DFT results

| formula | space group | system | functional | remark | result |
|---|---|---|---|---|---|
| Hf$_3$Te$_2$ | I4/mmm | +1.5% uniaxial strain along [100] | optB88-vdW | - | density of states N(E) averaged over approximately E$_F$ ± 0.2 eV 0.466 states/eV per atom |
| Zr$_3$Co$_2$PdAl$_3$ | P$\bar{6}$2m | - | HSEsol | - | density of states N(E) averaged over approximately E$_F$ ± 0.2 eV 0.289 states/eV per atom |
| Mn$_2$Ir | C2/m | - | GGA-PBEsol | - | density of states N(E) averaged over approximately E$_F$ ± 0.2 eV 0.996 states/eV per atom |
| Al$_5$NAs$_2$Sb$_2$ | Cm | at 2 GPa | r²SCAN | - | density of states N(E) averaged over approximately E$_F$ ± 0.2 eV 0.066 states/eV per atom |
| Ge$_6$Si$_3$C | I$\bar{4}$m2 | - | BLYP | doubtful | density of states N(E) averaged over approximately E$_F$ ± 0.2 eV 0.033 states/eV per atom |
| MnFe$_3$Co$_2$Ni$_4$ | Pmm2 | - | GGA-PBEsol | doubtful | density of states N(E) averaged over approximately E$_F$ ± 0.2 eV 1.082 states/eV per atom; spin polarization near E$_F$ -33.81 %; maximum atom-resolved spin moment 2.615 μ_B |
| Sc$_2$Cu$_6$Ge | C2/m | - | rSCAN | - | density of states N(E) averaged over approximately E$_F$ ± 0.2 eV 0.488 states/eV per atom |
| W$_2$S$_3$ | P2$_1$/m | -0.5% biaxial strain in the (001) plane | GFN1-xTB (tight binding) | - | density of states N(E) averaged over approximately E$_F$ ± 0.2 eV 0.317 states/eV per atom; ΔE vs. the undeformed cell 0.616 meV atom⁻¹; ⟨σ$_∥$⟩ (tension positive) -0.954 GPa |
| NiTa2Ge2 | C2/m | - | r²SCAN | - | density of states N(E) averaged over approximately E$_F$ ± 0.2 eV 0.219 states/eV per atom |
| Cu$_7$Ag | P$\bar{6}$m2 | +0.75% biaxial strain in the (10-10) plane | GGA-PBEsol | - | density of states N(E) averaged over approximately E$_F$ ± 0.2 eV 0.346 states/eV per atom; ΔE vs. the undeformed cell 0.757 meV atom⁻¹; ⟨σ$_∥$⟩ (tension positive) 1.358 GPa |
| MnPt$_3$O$_6$ | Cmmm | - | SOGGA | not the ground state | density of states N(E) averaged over approximately E$_F$ ± 0.2 eV 0.220 states/eV per atom; spin polarization near E$_F$ -6.07 %; maximum atom-resolved spin moment 4.331 μ_B |
| Sr$_2$IrPt$_3$Tl$_4$ | P$\bar{4}$m2 | - | vdW-DF-C09 | - | density of states N(E) averaged over approximately E$_F$ ± 0.2 eV 0.445 states/eV per atom |